According to PBEsol, a neutral Zn-site vacancy (8-fold site) in Al2Y3Zn9 (space group C2/m, no. 12) (28 atoms per supercell, pure elements as reference) has a defect formation enthalpy ΔHf of 1.79 eV.